Task: estimate the MACE-MPA-0 (machine-learned potential) result for InSn₂ in P2₁.
Answer: E_form 0.04 eV per atom

Task: estimate the rev-vdW-DF2 result for Pt₆SeS₅Te₆ in P31m (remark: doubtful: it includes the strain energy of another functional's geometry).
Answer: ΔE_mix vs. P3̄m1 PtSTe and P3̄m1 PtSeTe 1.360 meV/atom

Q: What does HSEsol give for the (100) face of rutile VO₂ (11.3 Å film) (remark: doubtful: this k-mesh is coarse for a metal)?
A: The E_vac − EF is 6.16 eV.
In experiments on VO2 (P21/c), the work function is 4.81 eV.

Task: estimate the revPBE result for the (111) face of Na₂Te in Fm3̄m (12.3 Å film).
Answer: EA 1.60 eV